DFT results

[rSCAN] ordered Sc₀.₈In₀.₂N in R3̄m, No. 166 (remark: doubtful: it includes the strain energy of another functional's geometry): formation energy = -1.7 eV per atom
[GGA-PBE] ordered Si₃.₅Ge₀.₅C₃ in Imm2, No. 44: lattice constant a = 3.099 Å, lattice constant b = 23.09 Å, lattice constant c = 4.524 Å, density = 3.501 g/cm³, mean distance to the nearest neighbour = 1.933 Å, shortest distance from C to its first shell of neighbours = 1.878 Å
[SevenNet-l3i5 (machine-learned potential)] In₄SbBi₃ in Amm2, No. 38, +0.8% uniaxial strain along [010]: energy relative to the unstrained cell = 0.093 meV/atom, uniaxial stress, positive in tension = 0.118 GPa
[GGA-PBE] Ni2PtCuAl2 in P-4m2, at 20 GPa: density of states within about 0.2 eV of the Fermi level = 0.561 states/eV per atom
[TPSS] ordered W₀.₇₅Mo₀.₂₅Se₂ in Imm2, No. 44, -0.75% biaxial strain in the (010) plane: calculated band gap = 0.8 eV
[r²SCAN] TiRuO3 in R3c: lattice constant a = 4.881 Å, lattice constant c = 14.94 Å, density = 6.367 g/cm³, mean distance to the nearest neighbour = 1.962 Å, shortest distance from Ru to another atom = 2.053 Å
[GGA-PBEsol] CdZnAsI in R3m, No. 160, -2% biaxial strain in the (0001) plane: strain normal to the (0001) plane = 1.443 %
[GGA-PBE] AlBN₂ in P3m1, No. 156, at 5 GPa: calculated band gap = 4.0 eV
[GGA-PBE] AgCu3Ni2Sn2 in Amm2, -1.5% biaxial strain in the (010) plane: calculated band gap = 0.0 eV
[B3PW91] SnPbSSe in Pm, No. 6, -0.75% uniaxial strain along [010]: calculated band gap = 1.5 eV
[GGA-PBE] W4GeSi7 in Pm, +1.6% biaxial strain in the (001) plane, other dimensions held: mean distance to the nearest neighbour = 2.620 Å, shortest distance from Ge to its first shell of neighbours = 2.666 Å, longest distance from Ge to its first shell of neighbours = 2.717 Å
[GGA-PBEsol] lanthanum aluminum oxide in Imma, No. 74, at 8 GPa: lattice constant a = 5.273 Å, lattice constant b = 7.447 Å, lattice constant c = 5.293 Å, density = 6.835 g/cm³, mean distance to the nearest neighbour = 1.989 Å, shortest distance from Al to its first shell of neighbours = 1.872 Å [experiment: LaAlO3 (pseudocubic perovskite, R-3c) at ambient pressure: density 6.51 g/cm³ (single crystal, 298 K)]
[rev-vdW-DF2] carborundum in P6̄m2, No. 187, -2% uniaxial strain along [1-100]: lowest optical phonon at the zone centre (negative if imaginary) = 59.74 cm⁻¹
[Stillinger-Weber (force field)] Cd₃Hg₃S₅Se in Cm, No. 8 (remark: without LO-TO splitting): highest zone-center phonon frequency = 368 cm⁻¹
[r²SCAN] CuZnO₂ in P6̄m2, No. 187 (remark: doubtful): volume = 11 Å³ per atom
[GGA-PBEsol] PbMgSeTe in P3m1, No. 156, on the lattice of PbCdSeTe: calculated smallest direct gap = 1.464 eV